Simulation summary

## zincblende CdS in #216
PET-OMat-S (machine-learned potential) results
shear modulus (VRH average): 18.35 GPa
Young's modulus E in the Hill approximation: 49.40 GPa
stiffness matrix element C11: 67.61 GPa
stiffness matrix element C12: 46.46 GPa
stiffness matrix element C44: 26.53 GPa
measured: CdS (P63mc): shear modulus = 15 GPa; CdS (hexagonal, P63mc): Young's modulus = 42 GPa (293 K, polycrystal average from single-crystal data)